DFT results

crystal	space group	theory	remark	result
melilite-type Ca2CoSi2O7	-	HSE06 hybrid DFT	-	formation energy per atom -2.8 eV/atom
LaMgNi8B2	P6/mmm	r2SCAN meta-GGA	-	atomic volume 12 Å³ per atom
orthorhombic Ti2Ge3Si	Pmma	DFT (PBEsol)	-	net magnetization 0.0 μB per atom
hexagonal Mn3Al9Ge	P6_3/mmc	r2SCAN meta-GGA	the magnetic order is undecided	maximum local magnetic moment 2.27 μB; magnetization 0.00 T; Fermi-level spin polarization magnitude 0.00 %; E(lowest non-FM order) − E(FM) -4 meV per magnetic atom